DFT results

crystal; space group; system; theory; remark; result
bare Pt(111) slab; -; "C atom (in C2H5; bonded to 3 H and C) of the adsorbed product of the step ZnEt2 → ZnEt* + Et*, coverage 0.94 per nm²"; r²SCAN on r²SCAN+rVV10 geometries; "the program warned about the relaxation's electronic state; the product may have lower forms"; "Bader effective charge of carbon in the ground state -0.04 e; q_Bader(C) with the core hole (hole charge included) -1.13 e; increase in the adsorbate's Bader electron population with the core hole (an overestimate of the charge transfer) 0.50"
bare Co(0001) slab; -; C atom (bonded to 3 H and C) of intact adsorbed Pt(MeCp)Me3, coverage 1.19 per nm²; r²SCAN on r²SCAN+rVV10 geometries; at best metastable, as a reacted form is lower; "Bader effective charge of carbon in the ground state 0.07 e; q_Bader(C) with the core hole (hole charge included) -1.15 e; increase in the adsorbate's Bader electron population with the core hole (an overestimate of the charge transfer) 0.53"
bare, distorted (100) surface of cubic TaN; -; "C atom (bonded to 2 H and 2 C; 2.7 Å above the adsorbate-free surface's top heavy atom) of intact adsorbed BuSH, coverage 0.65 per nm²"; r²SCAN on r²SCAN+rVV10 geometries; "the thin slab distorts; the surface is metastable, as it has a lower form"; Bader effective charge of carbon in the ground state 0.10 e
bare Al(111); -; C atom (bonded to 2 F, and to 2 Al of the surface) of intact adsorbed CF2, coverage 0.91 per nm²; r²SCAN on r²SCAN+rVV10 geometries; at best metastable, as a reacted form is lower; "Bader effective charge of carbon in the ground state 0.03 e; q_Bader(C) with the core hole (hole charge included) -0.24 e; increase in the adsorbate's Bader electron population with the core hole (an overestimate of the charge transfer) 0.69"
bare anatase TiO2(101); -; "C atom (bonded to 3 H and Si; one of 3 alike) of intact adsorbed SiHMe3, coverage 0.86 per nm²"; r²SCAN on r²SCAN+rVV10 geometries; -; "Bader effective charge of carbon in the ground state -0.73 e; q_Bader(C) with the core hole (hole charge included) -1.42 e; increase in the adsorbate's Bader electron population with the core hole (an overestimate of the charge transfer) 0.07; initial-state C 1s CLS range over like atoms (max − min) 0.14 eV"
bare Mo(110) slab; -; "C atom (bonded to 3 H and C; one of 4 alike) of intact adsorbed Zr(NEtMe)4, coverage 0.65 per nm²"; r²SCAN on r²SCAN+rVV10 geometries; -; "Bader effective charge of carbon in the ground state -0.04 e; initial-state C 1s CLS range over like atoms (max − min) 0.22 eV"
(101) surface of α-cristobalite SiO₂ with a single-silanol density of 4.9 nm⁻²; -; "C atom (in a molecule with no bond to the surface; bonded to N and 3 C) of intact adsorbed tBuNH2, coverage 0.61 per nm²"; r²SCAN on r²SCAN+rVV10 geometries; -; "Bader effective charge of carbon in the ground state 0.39 e; q_Bader(C) with the core hole (hole charge included) -0.73 e; increase in the adsorbate's Bader electron population with the core hole (an overestimate of the charge transfer) 0.07"
Ru(0001) surface with a monolayer of hydrogen adsorbed at fcc hollow sites; -; "C atom (in C12H33HfN4, which has no bond to the surface; bonded to 3 H and C; one of 4 alike) of reacted Hf(NEtMe)4 (turned into C12H33HfN4 (with H from the slab, with no bond to the surface)), coverage 0.63 per nm²"; r²SCAN on r²SCAN+rVV10 geometries; "other products may be lower; the hole is probably overscreened in this small cell"; "q_Bader(C) with the core hole (hole charge included) -1.12 e; increase in the adsorbate's Bader electron population with the core hole (an overestimate of the charge transfer) 0.25"
bare MgO(100); -; C atom (bonded to O and Mo, and to O of the surface) of intact adsorbed Mo(CO)6, coverage 0.71 per nm²; r²SCAN on r²SCAN+rVV10 geometries; a bond of the surface opens; Bader effective charge of carbon in the ground state 1.08 e
4H-SiC; P63mc; Ga on Si's site next to Ti on Si's site, 4H polytype, charge -1, on the Si site with 4 C at 1.89 to 1.90 Å and the Si site with 4 C at 1.88 to 1.89 Å, atom: C with 2 Si at 1.83 Å, 1 Ti at 1.97 Å and 1 Ga at 2.01 Å, 2.0 Å from the defect; r2SCAN meta-GGA; -; "ground-state partial charge on carbon from Bader analysis -2.28 e; shift in the QTAIM atomic charge of C from its value in the defect-free crystal 0.49 e"